Relaxed structures from a DFT study of a Si dangling bond (backed by two Si and one O) near the interface of HfO2 on Si(001)

They can include metastable forms and reference structures, such as a clean host or a free molecule. Learned potentials proposed many of the starting structures, and made any amorphous part.

A reaction's end (H6Hf39O91Si104), relaxed in r2SCAN:
240
Lattice="10.8885 0 0 0 10.8885 0 -0.3885 -0.5417 31.6355" pbc="T T T"
O 1.343 9.331 0.158
O 1.209 4.134 0.268
Si 7.651 8.365 0.37
Si 0.173 10.46 0.403
Si 5.379 10.705 0.43
Si 2.418 3.051 0.529
Si 7.464 3.159 0.727
Si 5.84 4.951 0.722
Si -0.006 5.169 0.652
Si 2.409 8.2 0.675
Si 1.254 1.291 1.672
Si 9.342 9.449 1.688
Si 6.563 1.317 1.843
Si 9.323 3.998 1.921
Si 3.992 4.073 1.921
Si 6.717 6.772 1.886
Si 3.949 9.478 1.867
Si 1.163 6.724 1.961
Si 8.036 -0.048 3.105
Si 10.746 2.576 3.139
Si 2.572 -0.01 3.165
Si 5.302 8.098 3.217
Si 10.649 8.125 3.193
Si 5.239 2.631 3.278
Si 2.607 5.414 3.262
Si 8.072 5.446 3.286
Si 9.38 1.27 4.533
Si 1.214 3.986 4.522
Si 1.18 9.495 4.509
Si 6.689 9.484 4.519
Si 3.898 1.284 4.619
Si 6.651 4.035 4.564
Si 3.937 6.774 4.611
Si 9.408 6.774 4.646
Si 5.314 -0.076 5.909
Si 10.724 -0.069 5.916
Si 2.549 2.663 5.943
Si 8.028 2.655 5.893
Si 5.293 5.385 5.943
Si 10.783 5.368 5.92
Si 2.543 8.138 5.905
Si 8.012 8.136 5.936
Si 1.188 1.297 7.28
Si 6.667 1.294 7.275
Si 3.928 4.021 7.302
Si 9.394 4.014 7.254
Si 1.233 6.742 7.293
Si 6.661 6.758 7.281
Si 3.935 9.464 7.262
Si 9.379 9.47 7.305
Si 2.575 -0.06 8.607
Si 5.303 2.648 8.643
Si 10.737 2.668 8.637
Si 8.04 5.384 8.602
Si 5.281 8.098 8.631
Si 10.741 8.095 8.649
Si 8.016 -0.06 8.663
Si 2.586 5.388 8.674
Si 3.913 1.283 9.991
Si 9.388 1.316 10.003
Si 1.207 4.014 10.019
Si 6.687 4.035 9.967
Si 3.969 6.738 10.03
Si 9.388 6.711 10
Si 6.63 9.45 10.005
Si 1.24 9.466 9.98
Si -0.106 -0.04 11.326
Si 8.045 2.706 11.346
Si 7.978 8.038 11.332
Si 5.253 -0.077 11.36
Si 2.571 2.644 11.371
Si -0.138 5.375 11.395
Si 5.339 5.351 11.369
Si 2.594 8.112 11.353
Si 6.609 1.37 12.621
Si 9.383 9.44 12.557
Si 3.963 3.989 12.713
Si 1.276 6.733 12.716
Si 1.219 1.304 12.772
Si 9.394 4.026 12.786
Si 6.678 6.671 12.787
Si 3.915 9.447 12.773
Si 8.001 -0.043 13.79
Si -0.162 8.119 13.941
Si 5.291 2.641 14.12
Si 2.672 5.366 14.087
Si 5.266 8.023 14.098
Si 2.569 -0.05 14.156
Si -0.096 2.704 14.163
Si 8.048 5.332 14.222
Si 9.277 1.243 15.24
Si 6.707 9.502 15.158
Si 9.548 6.737 15.419
Si 1.158 9.413 15.395
Si 1.331 4.074 15.536
Si 3.972 1.26 15.553
Si 6.618 3.958 15.596
Si 3.984 6.681 15.595
Si 8.177 8.294 16.456
Si 2.093 7.652 16.6
Si 10.367 10.577 16.552
Si 5.53 -0.112 16.718
Si 7.682 2.137 16.71
Si 0.468 5.918 16.744
Si 2.93 2.927 16.886
Si 5.161 5.166 17.102
O 9.218 9.467 17.199
O 6.636 0.985 17.283
O 7.147 7.541 17.433
O 4.044 3.992 17.554
H 8.05 4.179 17.73
H 8.403 2.55 17.935
O 8.673 4.909 17.852
H 8.158 5.739 17.878
O 10.598 0.441 17.999
H 2.295 8.101 17.994
O 4.99 9.822 17.954
O 2.36 2.292 18.275
O 0.298 5.637 18.326
O 5.74 5.745 18.526
Hf 5.976 8.01 19.055
Hf 9.217 10.275 19.294
O 7.681 9.058 19.43
Hf 0.982 1.425 19.463
O 1.654 10.311 19.549
O 3.901 7.889 19.592
O 10.567 2.887 19.732
Hf 3.658 10.008 19.714
Hf 10.108 4.92 19.845
O 8.07 0.936 19.884
O 4.352 1.062 19.934
O 5.975 3.064 20.032
O 8.626 6.28 19.965
Hf 3.956 3.18 20.237
O 10.09 8.804 20.303
O 2.478 4.57 20.495
Hf 6.821 4.987 20.5
O 8.505 3.837 20.649
O 5.453 9.717 20.64
O 10.467 0.429 20.774
Hf 6.252 0.855 20.811
O 6.501 7.157 20.76
O 2.082 1.993 21.065
O 4.801 5.085 21.081
Hf 3.303 6.631 21.141
Hf 8.381 7.91 21.21
Hf 9.178 2.075 21.363
O 0.275 5.299 21.507
Hf 0.832 9.61 21.479
O 1.485 7.673 21.585
O 2.931 10.096 21.642
O 7.544 9.996 21.923
O 7.288 1.979 22.189
O 4.069 2.88 22.257
Hf 1.604 3.847 22.26
O 4.382 7.679 22.345
O 6.88 4.961 22.529
O 9.093 6.4 22.482
O -0.253 2.848 22.551
O 5.22 0.482 22.671
Hf 3.176 0.898 22.756
O 10.12 8.771 22.829
Hf 5.647 9.132 22.786
O 2.996 5.448 22.936
Hf 0.119 6.784 22.993
Hf 4.985 4.553 23.246
O 1.044 -0.223 23.268
O 7.375 8.021 23.259
O 9.193 0.808 23.419
O 2.01 2.299 23.666
Hf 8.579 9.805 23.738
Hf 7.805 6.049 24.049
Hf 0.184 1.508 24.088
Hf 6.76 1.527 24.101
O 0.823 5.072 24.05
O 1.603 7.762 24.347
O 5.979 3.288 24.432
O 3.278 -0.218 24.505
O 5.694 6.034 24.527
O 6.639 10.399 24.49
O 4.93 8.622 24.77
Hf 2.583 6.025 24.947
O 9.92 6.693 24.865
O 3.643 4.276 25.097
O 8.521 4.458 25.227
Hf 1.64 9.606 25.275
O 0.227 2.889 25.542
O 5.091 1.381 25.599
O 8.851 9.649 25.718
O 0.705 0.429 25.798
O 7.973 1.55 25.774
Hf 10.492 4.833 25.775
O 7.622 7.087 25.862
Hf 4.773 10.316 25.906
Hf 5.64 7.288 26.117
Hf 4.361 3.035 26.422
O 1.386 5.678 26.548
O 3.627 6.857 26.495
Hf 9.391 7.799 26.584
O 0.333 8.737 26.745
O 3.04 9.513 26.794
Hf 7.774 3.319 26.853
O 5.92 4.228 26.907
O 6.206 9.226 27.066
Hf 7.992 -0.103 27.319
O 2.485 2.727 27.349
Hf 0.46 1.854 27.363
O 9.754 3.408 27.362
O 9.872 6.02 27.525
O 9.802 0.525 27.876
O 4.478 0.352 27.95
O 7.077 1.731 28.027
Hf 2.305 6.686 28.124
O 6.09 6.761 28.125
O 8.876 8.929 28.228
O 1.42 0.245 28.554
O 3.653 5.314 28.691
Hf -0.083 9.748 28.691
O 4.715 2.979 28.764
O 7.809 4.351 28.754
Hf 3.11 9.949 28.808
Hf 5.84 4.917 28.891
Hf 10.065 4.645 29.028
O 1.631 8.483 29.005
O 0.51 2.995 29.101
O 6.924 -0.411 29.199
Hf 2.485 3.64 29.165
O 1.177 5.387 29.189
Hf 6.362 8.508 29.189
Hf 5.617 1.194 29.289
O 4.379 8.482 29.267
O 7.491 7.349 30.476
O 10.213 10.238 30.53
O 4.442 -0.009 30.671
O 2.78 2.417 30.726
O 5.348 4.857 30.809
H 7.284 2.279 30.884
O 9.767 5.112 30.933
H 2.667 6.983 31.15
O 6.107 9.014 31.575

A reaction's end (H6Hf39O91Si104), relaxed in r2SCAN:
240
Lattice="10.8885 0 0 0 10.8885 0 -0.3885 -0.5417 31.6355" pbc="T T T"
O 1.325 9.346 0.154
O 1.193 4.147 0.266
Si 7.639 8.374 0.379
Si 0.156 10.477 0.398
Si 5.357 10.701 0.424
Si 2.406 3.071 0.534
Si 10.871 5.188 0.648
Si 7.441 3.177 0.723
Si 5.823 4.971 0.723
Si 2.388 8.215 0.678
Si 1.234 1.312 1.666
Si 9.322 9.474 1.686
Si 6.533 1.333 1.828
Si 9.301 4.022 1.911
Si 3.97 4.103 1.923
Si 6.694 6.791 1.889
Si 3.924 9.495 1.87
Si 1.139 6.745 1.963
Si 8.01 -0.022 3.097
Si 10.723 2.6 3.13
Si 2.548 0.014 3.163
Si 5.279 8.121 3.217
Si 10.624 8.15 3.191
Si 5.215 2.653 3.27
Si 2.584 5.441 3.264
Si 8.05 5.467 3.283
Si 9.352 1.302 4.525
Si 1.185 4.014 4.516
Si 1.152 9.523 4.506
Si 6.661 9.515 4.513
Si 3.87 1.314 4.614
Si 6.624 4.061 4.558
Si 3.909 6.805 4.611
Si 9.378 6.802 4.642
Si 5.287 -0.044 5.903
Si 10.694 -0.037 5.908
Si 2.519 2.694 5.936
Si 8.001 2.687 5.887
Si 5.265 5.415 5.936
Si 10.753 5.397 5.914
Si 2.514 8.169 5.904
Si 7.981 8.168 5.93
Si 9.36 4.051 7.249
Si 1.156 1.332 7.273
Si 6.637 1.33 7.267
Si 3.892 4.058 7.293
Si 1.198 6.775 7.287
Si 6.626 6.795 7.273
Si 3.903 9.502 7.257
Si 9.345 9.506 7.297
Si 2.544 -0.022 8.601
Si 5.27 2.688 8.627
Si 10.702 2.702 8.628
Si 8.007 5.428 8.594
Si 5.246 8.136 8.625
Si 10.705 8.131 8.639
Si 7.984 -0.023 8.657
Si 2.549 5.423 8.668
Si 6.646 4.081 9.948
Si 3.883 1.329 9.978
Si 9.355 1.353 9.999
Si 1.165 4.05 10.011
Si 3.924 6.783 10.021
Si 9.347 6.761 9.998
Si 1.202 9.503 9.967
Si 6.592 9.494 9.996
Si -0.136 -0.007 11.322
Si 8.001 2.753 11.321
Si 5.295 5.396 11.35
Si 7.939 8.095 11.332
Si 2.549 8.158 11.349
Si 5.219 -0.027 11.351
Si 2.534 2.681 11.356
Si 10.708 5.418 11.383
Si 6.574 1.426 12.608
Si 9.343 9.496 12.57
Si 3.914 4.038 12.692
Si 1.227 6.776 12.71
Si 1.201 1.329 12.762
Si 9.339 4.071 12.763
Si 6.619 6.729 12.767
Si 3.868 9.509 12.758
Si 7.983 0.049 13.799
Si 10.674 8.15 13.949
Si -0.135 2.736 14.104
Si 5.242 2.696 14.092
Si 2.634 5.418 14.077
Si 5.208 8.092 14.075
Si 2.544 -0.011 14.189
Si 7.974 5.379 14.19
Si 6.669 9.568 15.11
Si 9.271 1.336 15.262
Si 9.454 6.768 15.41
Si 1.108 9.433 15.413
Si 1.257 4.098 15.471
Si 3.961 1.334 15.572
Si 6.532 4.039 15.559
Si 3.918 6.772 15.582
Si 8.107 8.352 16.423
Si 10.323 -0.273 16.55
Si 1.978 7.632 16.631
Si 5.581 -0.038 16.716
Si 7.681 2.323 16.68
Si 0.334 5.874 16.71
Si 2.843 3.017 16.864
Si 5.088 5.266 17.06
O 6.81 0.992 17.18
O 9.168 9.503 17.19
O 6.987 7.669 17.343
O 3.831 4.227 17.444
H 4.87 2.197 17.862
O 10.59 0.43 18.022
O 8.248 3.069 18.031
H 2.186 8.058 18.034
O 5.032 9.936 17.988
O 0.035 5.424 18.234
O 2.36 2.341 18.285
H 5.395 2.466 18.318
O 5.694 5.759 18.507
H 8.301 2.458 18.791
Hf 5.972 7.978 19.043
Hf 9.232 10.233 19.304
O 7.709 8.998 19.431
Hf 1.017 1.39 19.462
O 1.69 10.295 19.547
O 3.906 7.88 19.581
Hf 3.69 9.987 19.725
O 10.583 2.804 19.824
O 8.108 0.941 19.883
Hf 10.131 4.818 19.95
O 8.605 6.128 19.86
O 4.35 1.026 20.081
O 6.012 2.985 20.152
Hf 3.967 3.143 20.279
O 10.117 8.738 20.285
O 2.5 4.536 20.516
Hf 6.859 4.921 20.466
O 6.538 7.089 20.729
O 5.483 9.672 20.663
O 10.496 0.358 20.791
O 8.542 3.767 20.759
Hf 6.291 0.807 20.868
O 2.092 1.957 21.087
O 4.831 5.044 21.065
Hf 3.339 6.595 21.134
Hf 8.401 7.824 21.152
Hf 9.244 1.99 21.459
O 0.343 5.256 21.539
Hf 0.86 9.57 21.485
O 1.52 7.627 21.574
O 2.947 10.033 21.654
O 7.59 9.977 21.906
O 7.336 1.906 22.251
O 4.042 2.883 22.291
Hf 1.673 3.804 22.314
O 4.436 7.629 22.337
O 9.143 6.348 22.428
O 6.907 4.941 22.517
O -0.198 2.824 22.607
O 5.245 0.448 22.706
Hf 3.202 0.846 22.748
O 10.177 8.731 22.83
Hf 5.685 9.088 22.791
O 3.039 5.439 22.944
Hf 0.166 6.755 22.993
Hf 5.023 4.545 23.243
O 7.422 7.976 23.215
O 1.089 -0.261 23.281
O 9.285 0.748 23.406
O 2.062 2.24 23.706
Hf 8.623 9.76 23.717
Hf 7.853 6.016 24.028
Hf 0.24 1.467 24.127
Hf 6.763 1.487 24.146
O 0.871 5.042 24.067
O 1.638 7.736 24.342
O 5.964 3.252 24.442
O 3.315 -0.263 24.509
O 5.748 5.999 24.531
O 6.694 10.35 24.483
O 9.948 6.659 24.843
O 4.971 8.585 24.772
Hf 2.62 6.01 24.96
O 3.666 4.262 25.104
O 8.554 4.43 25.228
Hf 1.674 9.575 25.279
O 5.129 1.332 25.627
O 0.275 2.867 25.565
O 8.903 9.63 25.704
O 0.756 0.4 25.828
O 8.017 1.528 25.77
Hf 10.529 4.808 25.78
O 7.667 7.078 25.832
Hf 4.788 10.271 25.923
Hf 5.691 7.254 26.119
Hf 4.401 3.015 26.41
O 3.67 6.844 26.496
O 1.417 5.678 26.558
Hf 9.432 7.78 26.575
O 0.372 8.704 26.747
O 3.062 9.488 26.809
Hf 7.815 3.297 26.868
O 5.958 4.205 26.909
O 6.239 9.194 27.068
Hf 8.028 -0.135 27.313
Hf 0.5 1.835 27.385
O 2.531 2.704 27.356
O 9.79 3.392 27.372
O 9.899 5.999 27.517
O 9.832 0.506 27.873
O 4.509 0.318 27.96
O 7.106 1.699 28.018
Hf 2.355 6.688 28.132
O 6.142 6.734 28.122
O 8.913 8.908 28.214
O 1.447 0.23 28.574
O 3.695 5.298 28.678
Hf -0.057 9.728 28.7
O 4.756 2.957 28.777
O 7.84 4.324 28.761
Hf 3.134 9.939 28.837
Hf 5.874 4.894 28.897
Hf 10.113 4.64 29.031
O 1.648 8.473 29.022
O 0.551 2.99 29.105
O 6.952 -0.442 29.2
Hf 2.529 3.634 29.164
O 1.22 5.383 29.19
O 4.377 8.425 29.24
Hf 6.364 8.484 29.189
Hf 5.653 1.169 29.288
O 7.493 7.352 30.488
O 10.205 10.246 30.519
O 4.422 -0.046 30.642
O 2.792 2.43 30.742
O 5.351 4.874 30.805
H 7.258 2.3 30.876
O 9.778 5.135 30.918
H 2.653 6.994 31.16
O 6.085 9.01 31.571

A reaction's end (H6Hf39O91Si104), relaxed in r2SCAN:
240
Lattice="10.8885 0 0 0 10.8885 0 -0.3885 -0.5417 31.6355" pbc="T T T"
O 1.337 9.357 0.155
O 1.191 4.154 0.275
Si 7.642 8.385 0.387
Si 0.159 10.479 0.394
Si 5.368 10.716 0.428
Si 2.401 3.075 0.546
Si 10.864 5.193 0.644
Si 7.447 3.183 0.734
Si 5.828 4.976 0.717
Si 2.396 8.224 0.684
Si 1.228 1.318 1.675
Si 9.328 9.483 1.695
Si 6.536 1.344 1.845
Si 9.301 4.033 1.924
Si 3.973 4.112 1.925
Si 6.693 6.799 1.893
Si 3.93 9.508 1.875
Si 1.136 6.754 1.961
Si 8.014 -0.011 3.11
Si 10.723 2.611 3.144
Si 2.549 0.023 3.17
Si 5.282 8.132 3.225
Si 10.629 8.159 3.2
Si 5.217 2.667 3.281
Si 2.584 5.452 3.267
Si 8.049 5.479 3.294
Si 9.351 1.315 4.542
Si 1.188 4.027 4.529
Si 1.155 9.534 4.517
Si 6.663 9.525 4.525
Si 3.869 1.326 4.624
Si 6.625 4.074 4.573
Si 3.909 6.816 4.62
Si 9.38 6.815 4.653
Si 5.286 -0.031 5.915
Si 10.697 -0.025 5.923
Si 8 2.701 5.907
Si 10.756 5.413 5.929
Si 2.517 8.184 5.917
Si 7.985 8.18 5.945
Si 2.522 2.707 5.951
Si 5.266 5.428 5.95
Si 1.156 1.347 7.289
Si 6.632 1.342 7.286
Si 3.897 4.069 7.311
Si 9.361 4.067 7.268
Si 1.202 6.793 7.305
Si 6.629 6.809 7.289
Si 3.904 9.516 7.275
Si 9.347 9.519 7.314
Si 2.543 -0.004 8.621
Si 10.704 2.719 8.648
Si 8.008 5.445 8.618
Si 5.25 8.15 8.643
Si 7.983 -0.01 8.672
Si 5.269 2.7 8.657
Si 2.556 5.44 8.683
Si 10.709 8.149 8.662
Si 3.873 1.344 10.011
Si 9.348 1.373 10.014
Si 1.169 4.074 10.027
Si 6.652 4.094 9.977
Si 3.935 6.791 10.042
Si 9.353 6.777 10.023
Si 1.202 9.528 9.993
Si 6.595 9.506 10.017
Si 10.739 0.023 11.343
Si 5.221 -0.016 11.372
Si 2.524 2.712 11.389
Si 8.011 2.772 11.357
Si 5.306 5.406 11.384
Si 10.715 5.431 11.411
Si 7.947 8.111 11.359
Si 2.554 8.169 11.359
Si 6.567 1.448 12.629
Si 9.338 9.526 12.599
Si 3.918 4.054 12.732
Si 1.231 6.8 12.728
Si 1.156 1.385 12.79
Si 9.36 4.086 12.81
Si 6.654 6.724 12.801
Si 3.876 9.504 12.771
Si 7.969 0.077 13.83
Si 10.675 8.173 13.963
Si 2.516 0.02 14.13
Si 5.248 2.706 14.133
Si 2.643 5.457 14.105
Si 5.238 8.084 14.088
Si -0.149 2.778 14.224
Si 8.021 5.386 14.253
Si 6.67 9.575 15.13
Si 9.185 1.364 15.356
Si 1.106 9.503 15.375
Si 3.91 1.302 15.536
Si 9.514 6.795 15.472
Si 6.579 4.018 15.613
Si 1.319 4.178 15.579
Si 3.977 6.754 15.61
Si 8.11 8.357 16.438
Si 10.312 -0.248 16.559
Si 2.127 7.806 16.592
Si 5.427 -0.118 16.695
Si 7.508 2.22 16.839
Si 0.505 6.109 16.807
Si 2.907 2.968 16.899
H 10.294 4.06 17.049
Si 5.148 5.203 17.104
O 9.175 9.513 17.196
O 6.478 1.003 17.283
O 6.974 7.657 17.324
O 4.034 4.018 17.561
O 9.573 3.966 17.698
O 4.908 9.799 17.922
O 10.589 0.454 18.025
H 9.605 3.038 17.979
H 2.322 8.263 17.982
H 7.918 2.608 18.187
O 2.35 2.306 18.285
O 0.337 5.859 18.396
O 5.75 5.743 18.529
Hf 5.976 7.968 19.045
Hf 9.239 10.208 19.31
O 7.725 8.963 19.404
Hf 1.035 1.349 19.488
O 1.661 10.245 19.549
O 3.907 7.83 19.588
Hf 3.669 9.944 19.706
O -0.236 2.82 19.819
Hf 10.167 4.887 19.817
O 8.621 6.15 19.834
O 8.092 0.87 19.872
O 4.335 1.01 19.922
O 5.983 2.974 20.025
Hf 3.96 3.126 20.233
O 10.122 8.724 20.304
Hf 6.855 4.921 20.436
O 2.487 4.512 20.495
O 8.538 3.758 20.564
O 5.491 9.672 20.596
O 6.539 7.085 20.741
O 10.492 0.361 20.791
Hf 6.256 0.848 20.77
O 4.827 5.016 21.049
O 2.117 1.932 21.085
Hf 3.331 6.564 21.133
Hf 8.398 7.828 21.171
Hf 9.219 2.021 21.358
O 0.302 5.233 21.505
Hf 0.855 9.538 21.49
O 1.518 7.605 21.585
O 2.949 10.039 21.643
O 7.611 9.883 21.885
O 7.32 1.925 22.162
O 4.104 2.818 22.252
Hf 1.621 3.786 22.267
O 4.422 7.622 22.322
O 9.124 6.331 22.424
O 6.918 4.905 22.48
O 5.259 0.42 22.635
O -0.244 2.799 22.579
Hf 3.213 0.84 22.751
O 10.17 8.702 22.839
Hf 5.693 9.072 22.752
O 3.035 5.381 22.928
Hf 0.149 6.721 22.983
Hf 5.035 4.486 23.221
O 7.409 7.944 23.245
O 1.061 -0.293 23.28
O 9.207 0.746 23.416
O 2.033 2.231 23.666
Hf 8.616 9.731 23.717
O 0.856 5.009 24.041
Hf 7.835 5.984 24.014
Hf 0.208 1.442 24.093
Hf 6.81 1.466 24.078
O 1.639 7.694 24.341
O 6.052 3.237 24.398
O 6.675 10.336 24.449
O 3.305 -0.279 24.492
O 5.727 5.97 24.502
O 4.967 8.567 24.746
O 9.938 6.63 24.836
Hf 2.622 5.955 24.934
O 3.681 4.2 25.089
O 8.551 4.398 25.206
Hf 1.664 9.544 25.264
O 0.255 2.83 25.542
O 5.122 1.331 25.563
O 8.876 9.591 25.703
O 0.737 0.371 25.804
O 8.003 1.489 25.766
Hf 10.515 4.773 25.762
O 7.651 7.019 25.841
Hf 4.803 10.262 25.88
Hf 5.673 7.233 26.091
Hf 4.371 2.961 26.425
O 1.413 5.619 26.531
O 3.659 6.8 26.477
Hf 9.414 7.746 26.566
O 0.36 8.673 26.734
Hf 7.788 3.27 26.83
O 3.072 9.458 26.78
O 5.927 4.167 26.896
O 6.236 9.179 27.044
Hf 8.015 -0.152 27.302
Hf 0.478 1.802 27.364
O 2.502 2.672 27.354
O 9.767 3.354 27.351
O 9.897 5.965 27.503
O 4.499 0.319 27.923
O 9.825 0.468 27.865
O 7.097 1.686 28.009
Hf 2.319 6.641 28.1
O 6.114 6.717 28.11
O 8.901 8.87 28.214
O 1.438 0.196 28.554
O 7.823 4.31 28.734
O 3.666 5.274 28.678
Hf -0.065 9.695 28.692
O 4.73 2.937 28.776
Hf 3.132 9.908 28.788
Hf 5.852 4.874 28.877
Hf 10.075 4.601 29.015
O 1.654 8.438 28.996
O 0.521 2.955 29.096
O 6.946 -0.456 29.182
Hf 2.495 3.608 29.163
O 1.19 5.349 29.174
Hf 6.384 8.466 29.171
Hf 5.639 1.15 29.271
O 4.408 8.454 29.263
O 7.498 7.355 30.499
O 10.204 10.229 30.513
O 4.444 -0.021 30.652
O 2.773 2.424 30.749
O 5.364 4.866 30.797
H 7.271 2.299 30.891
O 9.765 5.112 30.908
H 2.661 6.998 31.169
O 6.101 9.027 31.592

A reaction's end (H6Hf39O91Si104), relaxed in r2SCAN:
240
Lattice="10.8885 0 0 0 10.8885 0 -0.3885 -0.5417 31.6355" pbc="T T T"
O 1.325 9.342 0.153
O 1.192 4.143 0.266
Si 7.637 8.373 0.376
Si 0.157 10.474 0.396
Si 5.357 10.7 0.421
Si 2.405 3.067 0.534
Si 10.87 5.184 0.647
Si 7.442 3.174 0.723
Si 5.824 4.968 0.718
Si 2.389 8.212 0.677
Si 1.233 1.308 1.667
Si 9.322 9.47 1.684
Si 6.533 1.33 1.829
Si 9.301 4.018 1.913
Si 3.971 4.1 1.92
Si 6.693 6.788 1.888
Si 3.925 9.493 1.869
Si 1.139 6.741 1.962
Si 8.01 -0.026 3.098
Si 10.723 2.596 3.133
Si 2.548 0.01 3.163
Si 5.279 8.118 3.218
Si 10.624 8.146 3.19
Si 5.215 2.65 3.27
Si 2.584 5.436 3.264
Si 8.05 5.464 3.283
Si 9.351 1.297 4.527
Si 1.187 4.009 4.519
Si 1.153 9.518 4.507
Si 6.662 9.511 4.515
Si 3.87 1.31 4.614
Si 6.624 4.057 4.559
Si 3.909 6.8 4.613
Si 9.379 6.798 4.642
Si 5.286 -0.048 5.905
Si 10.695 -0.043 5.91
Si 2.521 2.689 5.94
Si 8 2.683 5.89
Si 5.266 5.409 5.939
Si 10.754 5.394 5.915
Si 2.514 8.164 5.906
Si 7.983 8.163 5.932
Si 1.157 1.326 7.275
Si 6.635 1.326 7.272
Si 3.896 4.049 7.299
Si 9.361 4.046 7.25
Si 1.198 6.77 7.291
Si 6.628 6.79 7.275
Si 3.903 9.496 7.259
Si 9.346 9.499 7.302
Si 2.544 -0.028 8.605
Si 5.27 2.681 8.642
Si 10.703 2.698 8.63
Si 8.007 5.421 8.597
Si 5.247 8.13 8.626
Si 10.706 8.125 8.647
Si 7.983 -0.028 8.657
Si 2.551 5.416 8.67
Si 3.878 1.318 9.991
Si 9.354 1.35 9.998
Si 1.168 4.044 10.014
Si 6.651 4.078 9.96
Si 3.928 6.774 10.022
Si 9.347 6.75 10.004
Si 1.206 9.498 9.975
Si 6.592 9.49 9.998
Si 10.748 -0.008 11.321
Si 8.01 2.747 11.332
Si 7.936 8.088 11.332
Si 5.218 -0.041 11.362
Si 2.528 2.675 11.369
Si 5.296 5.393 11.359
Si 10.714 5.408 11.389
Si 2.556 8.146 11.352
Si 6.573 1.421 12.608
Si 9.343 9.489 12.562
Si 3.917 4.03 12.699
Si 1.234 6.768 12.713
Si 1.182 1.328 12.775
Si 9.357 4.06 12.779
Si 6.619 6.731 12.777
Si 3.873 9.482 12.775
Si 7.979 0.034 13.79
Si 10.68 8.152 13.938
Si 5.247 2.689 14.1
Si 2.635 5.406 14.085
Si 5.212 8.074 14.121
Si 2.528 -0.029 14.172
Si -0.136 2.725 14.157
Si 7.989 5.384 14.178
Si 6.67 9.585 15.134
Si 9.228 1.314 15.281
Si 9.474 6.774 15.396
Si 1.104 9.429 15.413
Si 3.944 1.299 15.545
Si 6.553 4.043 15.548
Si 1.302 4.089 15.516
Si 3.911 6.724 15.624
Si 8.113 8.355 16.419
Si 10.317 -0.276 16.557
Si 1.983 7.636 16.641
Si 5.531 -0.027 16.726
Si 7.631 2.312 16.707
Si 0.349 5.878 16.716
Si 2.903 2.951 16.889
Si 5.122 5.202 17.095
O 9.172 9.495 17.201
O 6.617 1.113 17.262
H 8.392 5.096 17.339
O 6.991 7.669 17.338
H 8.084 5.737 17.55
O 4.024 4.006 17.565
O 10.585 0.426 18.028
O 8.321 2.974 18.034
H 2.177 8.072 18.042
O 4.998 9.896 17.963
O 0.032 5.442 18.241
O 2.35 2.299 18.285
O 5.714 5.764 18.52
H 8.303 2.356 18.792
Hf 5.967 7.992 19.038
Hf 9.235 10.219 19.315
O 7.71 8.993 19.421
Hf 1.003 1.381 19.471
O 3.902 7.883 19.579
O 1.671 10.281 19.551
Hf 3.677 9.992 19.708
O 10.591 2.813 19.84
O 8.106 0.936 19.868
O 8.597 6.138 19.89
O 4.348 1.046 19.96
Hf 10.124 4.825 19.952
O 5.991 2.992 20.067
Hf 3.959 3.153 20.224
O 10.115 8.73 20.304
O 2.49 4.543 20.493
Hf 6.847 4.927 20.455
O 5.483 9.701 20.632
O 8.529 3.767 20.741
O 6.522 7.107 20.732
O 10.486 0.357 20.801
Hf 6.265 0.855 20.806
O 2.096 1.953 21.081
O 4.825 5.048 21.052
Hf 3.34 6.603 21.133
Hf 8.386 7.831 21.169
Hf 9.236 1.995 21.452
O 0.338 5.263 21.537
Hf 0.862 9.569 21.49
O 1.523 7.633 21.58
O 2.954 10.056 21.642
O 7.61 9.948 21.889
O 7.318 1.917 22.213
O 4.053 2.877 22.255
Hf 1.67 3.806 22.292
O 4.428 7.65 22.331
O 9.142 6.356 22.441
O 6.901 4.947 22.503
O -0.205 2.828 22.601
O 5.243 0.459 22.66
Hf 3.201 0.86 22.749
Hf 5.689 9.107 22.768
O 3.039 5.432 22.935
O 10.186 8.739 22.852
Hf 0.165 6.758 22.999
Hf 5.02 4.534 23.229
O 7.416 7.976 23.226
O 1.087 -0.251 23.277
O 9.258 0.767 23.409
O 2.058 2.256 23.697
Hf 8.622 9.762 23.714
Hf 7.844 6.013 24.027
Hf 0.236 1.476 24.119
Hf 6.773 1.491 24.119
O 0.871 5.043 24.063
O 1.644 7.734 24.344
O 5.983 3.255 24.419
O 3.314 -0.257 24.5
O 5.736 5.998 24.521
O 6.68 10.356 24.452
O 9.949 6.66 24.848
O 4.971 8.591 24.761
Hf 2.623 6 24.955
O 3.669 4.25 25.098
O 8.554 4.426 25.221
Hf 1.671 9.575 25.274
O 5.128 1.339 25.604
O 0.273 2.867 25.562
O 8.882 9.627 25.703
O 0.751 0.402 25.82
O 8.005 1.522 25.768
Hf 10.527 4.809 25.777
O 7.661 7.065 25.835
Hf 4.79 10.276 25.909
Hf 5.683 7.258 26.105
Hf 4.393 3.006 26.413
O 3.669 6.84 26.492
O 1.419 5.67 26.554
Hf 9.424 7.779 26.572
O 0.363 8.709 26.739
O 3.063 9.49 26.799
Hf 7.81 3.294 26.858
O 5.952 4.196 26.903
O 6.238 9.2 27.058
Hf 8.023 -0.133 27.314
Hf 0.494 1.833 27.38
O 2.524 2.701 27.355
O 9.785 3.389 27.367
O 9.899 5.999 27.516
O 4.506 0.325 27.949
O 9.83 0.503 27.87
O 7.105 1.701 28.02
Hf 2.351 6.682 28.127
O 6.134 6.735 28.114
O 8.908 8.906 28.215
O 1.445 0.228 28.568
O 3.69 5.295 28.678
Hf -0.059 9.726 28.696
O 4.75 2.956 28.774
O 7.837 4.326 28.752
Hf 3.134 9.938 28.824
Hf 5.87 4.894 28.889
Hf 10.104 4.636 29.027
O 1.649 8.471 29.011
O 0.545 2.987 29.103
O 6.946 -0.442 29.196
Hf 2.522 3.631 29.164
O 1.214 5.38 29.188
O 4.38 8.431 29.237
Hf 6.366 8.482 29.182
Hf 5.649 1.169 29.284
O 7.491 7.349 30.485
O 10.206 10.243 30.517
O 4.423 -0.044 30.64
O 2.788 2.427 30.741
O 5.356 4.87 30.801
H 7.261 2.296 30.877
O 9.775 5.128 30.917
H 2.653 6.991 31.158
O 6.085 9.01 31.57
